Computed values

A neutral vacancy on the Gd sublattice in GdRu₃B₂ (No. 191) (36-atom cell) was studied in DFT-PBEsol, where its density of states within about 0.4 eV of the Fermi energy equals 0.826 states/eV per atom, its spin polarization near the Fermi level equals 4.80 %, its total spin magnetic moment of the cell equals 33.17 μ_B and its maximum site-projected spin moment equals 7.003 μ_B.
A (110) slab of ZrPtIn (No. 216) (9.0 Å film) was studied in SG4, where its work function equals 3.84 eV.
Within DFT-PBEsol, a (110) slab of Ti₃Ru₂Pt (No. 123) (6.6 Å film) is found to have a work function of 4.49 eV.
Within DFT-HSE06, a neutral Zn-on-Ga antisite in ZnGaAlSe3Te (P1) (35-atom cell) is found to have a computed largest gap near EF of 2.465 eV and a computed occupied-unoccupied gap of 0.000 eV.
Within MACE-MPA-0 (machine-learned potential), the (100) surface of CuAuSn (I4/mmm) (4.1 Å film) is found to have an E_surf of 0.67 J/m^2.
A Ge-for-Si substitution in SrIrSi (No. 198) (1 in 8) was studied in optPBE-vdW (remark: doubtful: it includes the strain energy of another functional's geometry), where its energy of substitution equals 0.31 eV.
Within HSEsol+SOC, a (101) slab of SrRuZnP (No. 129) (11.1 Å film) is found to have a density of states within about 0.2 eV of the Fermi energy of 0.327 states/eV per atom.
Sr₂Ni₂Sn₂N (No. 12) was studied in DFT-HSE06 (remark: doubtful: it includes the strain energy of another functional's geometry), where its formation enthalpy equals -0.45 eV/atom.